ZrLiSiAs in P4/nmm was studied in LDA, where its DOS near EF (about ±0.2 eV) equals 0.196 states/eV per atom.